{"compound": "monoanion [Fe(OH)4]⁻ in water solution", "system": "tetrahedral, sextet", "method": "ωB97M-V/SMD//B3LYP-D4 with no outer waters", "Fe-OH bond order (Wiberg)": 0.48}